We ran r2SCAN-L on In3Ge (#139) (remark: doubtful: the cell and its end members may not have kept one structure) and found that its mixing enthalpy (reference states: In and Ge, both in space group I4/mmm) is 3.357 meV/atom.
We ran RPA@r2SCAN on InGe3 (#139) (remark: doubtful: the cell and its end members may not have kept one structure) and found that its mixing enthalpy (reference states: In and Ge, both in space group I4/mmm) is 23.21 meV/atom.